Computed values

Co2GeTi (space group Fm-3m); the RPA on formation and cohesion (on r2SCAN's orbitals); cohesive energy E_coh from ACFDT-RPA 4.67 eV atom⁻¹
C2CrTi (space group R-3m); the RPA on formation and cohesion (on r2SCAN's orbitals); cohesive energy E_coh from ACFDT-RPA 6.02 eV atom⁻¹